DFT results

DFT-r2SCAN run on AuBi5Ca8 (I-4, tetragonal) finished: lattice parameter a = 9.585 Å, unit-cell edge length c = 9.605 Å
DFT-r2SCAN run on As2In5NP2 (Cm, monoclinic) finished: lattice parameter a = 13.58 Å, length of lattice vector b = 4.109 Å, unit-cell edge length c = 10.07 Å, crystallographic density D_x = 5.463 g/cc, average nearest-neighbor distance = 2.425 Å, β (conventional cell) = 120.1 degrees
DFT-r2SCAN run on Hf3N2O3 (Cm, monoclinic), P_N (site 1 of 4), 1 out of 8 finished: lattice parameter a = 10.35 Å, length of lattice vector b = 4.153 Å, unit-cell edge length c = 10.46 Å, average distance from the dopant site to its 4 nearest neighbors = 2.486 Å, relative change in volume per atom = 2.185 %
DFT-r2SCAN run on Pt2AuTe3 (P-3m1), Se substituting for Te, 1 in 18 finished: lattice parameter a = 7.896 Å, unit-cell edge length c = 5.256 Å, average distance from the dopant site to its 4 nearest neighbors = 2.743 Å, relative change in volume per atom = -0.450 %
DFT-r2SCAN run on cupric oxide (P42/mmc, tetragonal), Ga_Cu, 1 out of 16 finished: lattice parameter a = 2.898 Å, unit-cell edge length c = 5.153 Å, average distance from the dopant site to its 4 nearest neighbors = 1.914 Å, relative change in volume per atom = 0.832 %
DFT-r2SCAN run on HfPdAgAl (F-43m), Sn substituting for Al, 1 in 8 finished: lattice parameter a = 6.490 Å, average distance from the dopant site to its 8 nearest neighbors = 2.907 Å, relative change in volume per atom = 1.098 %
DFT-r2SCAN run on InTi2W (P4/mmm, tetragonal) finished: lattice parameter a = 3.294 Å, unit-cell edge length c = 6.418 Å
DFT-PBEsol run on Zr2Pd9Zn (P4/mmm), Fe substituting for Pd (site 4 of 4), 1 in 36 finished: lattice parameter a = 3.940 Å, unit-cell edge length c = 11.72 Å, average distance from the dopant site to its 12 nearest neighbors = 2.746 Å, relative change in volume per atom = -0.238 %
DFT-r2SCAN run on Cr2N5W3 (P-6m2, hexagonal) finished: lattice parameter a = 2.800 Å, unit-cell edge length c = 13.82 Å
DFT-r2SCAN run on InGa5P6 (P-4m2) finished: lattice parameter a = 3.901 Å, unit-cell edge length c = 16.63 Å
DFT-PBEsol run on CuV3 (Pm-3n, cubic), Mn_V, 1 out of 24 finished: lattice parameter a = 4.638 Å, average distance from the dopant site to its 14 nearest neighbors = 2.674 Å, relative change in volume per atom = -0.726 %
DFT-r2SCAN run on Y2RhPd (P4/mmm), Pt substituting for Pd, 1 in 8 finished: lattice parameter a = 3.443 Å, unit-cell edge length c = 6.968 Å, average distance from the dopant site to its 8 nearest neighbors = 3.008 Å, relative change in volume per atom = -0.121 %
DFT-PBEsol run on Al7AuLa2 (C222, orthorhombic), Sn_Al (site 5 of 5), 1 out of 21 finished: lattice parameter a = 6.108 Å, length of lattice vector b = 6.128 Å, unit-cell edge length c = 11.10 Å, average distance from the dopant site to its 5 nearest neighbors = 2.757 Å, relative change in volume per atom = 1.534 %
DFT-PBEsol run on Al2Fe3W2 (R3m, rhombohedral), Mn_Fe (site 1 of 3), 1 out of 12 finished: lattice parameter a = 4.043 Å, unit-cell edge length c = 19.60 Å, average distance from the dopant site to its 11 nearest neighbors = 2.570 Å, relative change in volume per atom = 0.245 %
DFT-r2SCAN run on InIr2Mg (Fm-3m, cubic) finished: lattice parameter a = 6.314 Å, crystallographic density D_x = 13.81 g/cc, average nearest-neighbor distance = 2.734 Å, minimum atomic pair distance r_min = 2.734 Å
DFT-r2SCAN run on Cu5ScSn2 (P4/mmm, tetragonal), Nb_Sc, 1 out of 4 finished: lattice parameter a = 4.226 Å, unit-cell edge length c = 6.797 Å, average distance from the dopant site to its 14 nearest neighbors = 2.927 Å, relative change in volume per atom = -0.921 %
DFT-r2SCAN run on AlInO3 (R3c, rhombohedral), Sn_Al, 1 out of 8 finished: lattice parameter a = 5.204 Å, unit-cell edge length c = 13.49 Å, average distance from the dopant site to its 6 nearest neighbors = 2.059 Å, relative change in volume per atom = 3.675 %
DFT-r2SCAN run on SrCuO2 (Cmcm), Se substituting for Cu, 1 in 8 finished: lattice parameter a = 3.606 Å, length of lattice vector b = 16.23 Å, unit-cell edge length c = 3.955 Å, average distance from the dopant site to its 4 nearest neighbors = 2.053 Å, relative change in volume per atom = 1.538 %
r2SCAN+rVV10 run on zirconium molybdate (C2/m, monoclinic) finished: lattice parameter a = 9.713 Å, length of lattice vector b = 6.023 Å, unit-cell edge length c = 5.387 Å
DFT-r2SCAN run on Cd2Hg3S8Zn3 (P-4, tetragonal), Bi_Cd (site 1 of 2), 1 out of 4 finished: lattice parameter a = 5.767 Å, unit-cell edge length c = 11.49 Å, average distance from the dopant site to its 4 nearest neighbors = 2.711 Å, relative change in volume per atom = 2.865 %
DFT-HSE06 run on wolframite-type magnesium molybdate (P2/c, monoclinic), Cd_Mo, 1 out of 4 finished: lattice parameter a = 4.712 Å, length of lattice vector b = 5.843 Å, unit-cell edge length c = 5.059 Å, average distance from the dopant site to its 4 nearest neighbors = 2.181 Å, relative change in volume per atom = 6.830 %
DFT-r2SCAN run on Ti3AuH3 (Pm-3n) finished: lattice parameter a = 5.270 Å
DFT-PBEsol run on YCo2BGe, (100) film, about 7 Å thick (on the ordered crystal's own axes) finished: lattice parameter a = 3.701 Å, length of lattice vector b = 9.547 Å, average nearest-neighbor distance = 2.165 Å, distance between the outermost atomic planes = 5.867 Å
r2SCAN+D3(BJ) run on Se2S (C2) finished: lattice parameter a = 7.348 Å, length of lattice vector b = 4.492 Å, unit-cell edge length c = 4.807 Å